Computed values

Compound  System  Theory  Remark  Result
one Re atom on unsupported monolayer h-BN with a hole formed by removing one N and its three neighbours, its 6 rim atoms each bonded to one H  where the atom settles on the sheet  r2SCAN+rVV10  -  Bader charge of Re 0.05 e; Hirshfeld moment of Re 4.90 μB; net spin moment 5 μB; shortest Re-H distance 3.06 Å; shortest Re-B distance 3.14 Å
Be-doped antipolar orthorhombic Pbca ZrO2 with 3.12% Be on the cation sites and 1.56% charge-compensating O vacancies on the O sites  lattice-matched to the polar phase's (111) plane under 0% biaxial strain, own minimum-energy orientation, cation disorder from a single Zr31BeO63 SQS  DFT-r2SCAN  not checked against measurements  shortest edge of the pseudocubic cell 5.060 Å; middle edge of the pseudocubic cell 5.108 Å; longest edge of the pseudocubic cell 5.284 Å
Y3Al5O12 garnet  Re-for-Al substitution (ReAl), Wyckoff 16a site, 6-fold coordinated by O, mean neighbour distance 1.92 Å  r2SCAN with HSE06 band edges  spin-orbit coupling matters here, and is left out; less sure for a partly filled d or f shell; an unsure finite-size correction; the carriers may be the host's own; a charge may not be stable; the host's gap may be too narrow  transition level above valence band (+4/+3) 0.65 eV; transition level below conduction band (+4/+3) 5.60 eV
rhombohedral YOF  Ag-for-Y substitution (AgY)  DD-RSH-CAM  the carriers may be the host's own; a charge may not be stable; a further charge may be stable  highest stable charge 2 e
α-AlF3(01-12) at its sixfold site  reaction AlI2* + F* + HI(g) → AlI3* + HF(g) at a top Al atom (originally bonded to 6 F), 1.92 nm² cell  r2SCAN+rVV10  not checked against measurements; a state may be metastable  reaction energy of the ligand's uptake 2.25 eV
amorphous SiO2 bearing F, in a rearranged configuration  one impact of a neutral 25 eV Kr atom, perpendicular impact, aimed 0.56 Å laterally from a F atom lying 1.4 Å beneath the top and 0.92 Å from a Si atom 2.3 Å beneath the top, 0 K slab  r2SCAN molecular dynamics  not checked against measurements; the slab is thin for this impact; one trajectory, not a mean; a learned potential made the glass  exit angle of the reflected Kr (from the normal) 21 degrees; scattering angle of the reflected Kr (from its incident direction) 159 degrees
the reaction Ru(EtCp)(dmpd)(g) + 15 O2(g) → Ru(s) + 14 CO2(g) + 8 H2(g) + 2 H2O(g)  dmpd: 2,4-dimethylpentadienyl  ωB97M-V with measured sublimation enthalpies  this method missed its lab check  reaction enthalpy at 298 K -62.07 eV
amorphous In-Ga-Zn-O (In:Ga:Zn = 10:1:1)  O atom (bonded to 2 In and 1 Ga; 2.51 Å from the defect) at interstitial H (charge -1; as H on metal; nearest metals In at 1.8 Å, In at 2.6 Å, In at 2.9 Å, In at 3.0 Å and In at 3.1 Å)  DFT-r2SCAN  not checked against measurements; a learned potential made the glass; the structure isn't a minimum in HSE06; usually not the lowest form at this charge; without the cell's charged background, about 0.2 eV higher per unit of positive charge; with the core hole its sign may differ  initial-state O 1s binding-energy shift (relative to its element's mean in the defect-free film) -0.43 eV; initial-state O 1s binding-energy shift (relative to the same atom without the defect) 0.00 eV
a Ge vacancy near the interface of SiO2 on Si0.75Ge0.25(110) strained to Si  2.9 Å into the Si0.75Ge0.25 from interface 1, at a site bonded to 1 Ge + 3 Si  DFT-HSE06  one site in one model; this method missed its lab check  isotropic Si-29 hyperfine coupling of the atom with the most spin (charge state -1) -305.6 MHz
amorphous In-Ga-Zn-O (In:Ga:Zn = 1:4:1)  O atom (bonded to 2 In and 1 Ga; 3.06 Å from the defect) at interstitial H (charge -1; as H on metal; nearest metals Zn at 1.7 Å, In at 1.8 Å, Ga at 2.8 Å, Ga at 2.9 Å and Ga at 3.4 Å)  DFT-r2SCAN  not checked against measurements; a learned potential made the glass; usually not the lowest form at this charge; without the cell's charged background, about 0.2 eV higher per unit of positive charge; with the core hole its sign may differ  initial-state O 1s binding-energy shift (relative to its element's mean in the defect-free film) 0.03 eV; initial-state O 1s binding-energy shift (relative to the same atom without the defect) -0.09 eV
corundum-type Ga2O3  La-for-Ga substitution (LaGa), charge q = 0, with off-site relaxation of La, n_def = 1×10²⁰ cm⁻³, avg. over directions  r2SCAN + T-matrix and Boltzmann transport  this method missed its lab check; the change in the bonds probably reaches beyond the atoms calculated  reduction of the lattice thermal conductivity at 300 K 18 %; added thermal resistivity at 300 K 13 m K/kW
amorphous In-Ga oxide (In:Ga = 2:1)  In atom (bonded to 6 O at 2.07 to 2.24 Å), defect-free, quenched sample 4  DFT-r2SCAN  such values missed their lab check, which had only other elements; a learned potential made the glass  quadrupole coupling C_Q of ¹¹⁵In 214 MHz; field-gradient asymmetry η 0.74